DFT-r2SCAN predicts that Mo2Cr in P-3m1 has a reflectance (450 nm) of 59 %, a reflectance (550 nm) of 62 %, a reflectance (633 nm) of 68 % and a reflectance (650 nm) of 68 %.
DFT-r2SCAN gives Ti3TaRh4 in Pmma a reflectance (450 nm) of 49 %, a reflectance (550 nm) of 51 %, a reflectance (633 nm) of 56 % and a reflectance (650 nm) of 56 %.
DFT-r2SCAN gives MgCd in Pmma a reflectance (450 nm) of 84 %, a reflectance (550 nm) of 87 %, a reflectance (633 nm) of 84 % and a reflectance (650 nm) of 83 %.
DFT-r2SCAN predicts that LiTl in Cmce has a reflectance (450 nm) of 74 %, a reflectance (550 nm) of 73 %, a reflectance (633 nm) of 72 % and a reflectance (650 nm) of 73 %.
DFT-r2SCAN gives HfPdPt6 in P4/mmm a reflectance (450 nm) of 63 %, a reflectance (550 nm) of 62 %, a reflectance (633 nm) of 54 % and a reflectance (650 nm) of 54 %.
r2SCAN+rVV10 gives MgGaBi2 in P4/mmm a reflectance (450 nm) of 74 %, a reflectance (550 nm) of 62 %, a reflectance (633 nm) of 65 % and a reflectance (650 nm) of 67 %.
DFT-r2SCAN gives BaNi3Sn2 in P63/mmc a reflectance (450 nm) of 37 %, a reflectance (550 nm) of 43 %, a reflectance (633 nm) of 46 % and a reflectance (650 nm) of 47 %.
r2SCAN+rVV10 predicts that Cs3Au2I7 in I4/mmm has a reflectance (450 nm) of 11 %, a reflectance (550 nm) of 16 %, a reflectance (633 nm) of 26 % and a reflectance (650 nm) of 28 %.